Calculations on solid Zr(C15H28N3)(NMe2)3 (C15H28N3 has SMILES CN(C)C(=NC1CCCCC1)[N-]C1CCCCC1) (molecular crystal, space group P21/c, Z = 4 in the primitive cell, hypothetical structure based on the Ti analogue) with rev-vdW-DF2 yield a mean Zr-N bond length of 2.162 Å, a shortest intermolecular H-H contact of 2.14 Å, a shortest intermolecular C-H contact of 2.82 Å and a shortest intermolecular C-C contact of 3.58 Å.